Computed values

| Compound | Symmetry | Functional | Compression modulus [GPa] |
|---|---|---|---|
| ordered Mg0.5Zn0.5O | No. 31 | rigid-ion Morse (force field) | 121 |